{"formula": "TlSe-type InGaTe2", "sg": "I4/mcm", "case": "at 2 GPa", "xc": "r²SCAN+rVV10", "mean atomic volume [Å3/atom]": 28.0}
{"formula": "tetragonal ZrTi2Ru", "sg": "P4mm", "xc": "GGA-PBEsol", "electronic DOS in a window of about ±0.2 eV centered on the Fermi energy [states/eV per atom]": 1.286, "average vF [10⁵ m/s]": 2.776, "G_Hill [GPa]": 59.75, "isotropic Young's modulus in the Voigt–Reuss–Hill (VRH) scheme [GPa]": 157.5, "elastic stiffness constant C11 [GPa]": 258.1, "elastic stiffness constant C12 [GPa]": 87.32}
{"formula": "hexagonal BeHg2STe2", "sg": "P63mc", "xc": "WC", "remark": "doubtful: it includes the strain energy of another functional's geometry", "enthalpy of formation [eV/atom]": -0.23}
{"formula": "HfZrTiTe3S3", "sg": "P1", "xc": "HSE06+D3(BJ)", "mean atomic volume [Å3/atom]": 24.2}
{"formula": "rhombohedral Y6WO12", "sg": "R-3", "case": "biaxially strained by +1.5% in the (11-20) plane", "xc": "GGA-PBEsol", "ε(0)": 24.4}
{"formula": "monoclinic RbSnH2", "sg": "C2", "xc": "N12-SX", "remark": "doubtful", "harmonic average of the effective mass of holes over crystal directions [m0]": 1.416}
{"formula": "Au2SiSe3", "sg": "Cc", "xc": "GGA-PBEsol", "remark": "doubtful", "direction-averaged optical dielectric constant": 12.73, "directionally averaged long-wavelength refractive index": 3.568}
{"formula": "Li3SbO4", "sg": "P-43n", "xc": "AM05", "CBM effective mass [m0]": 0.52}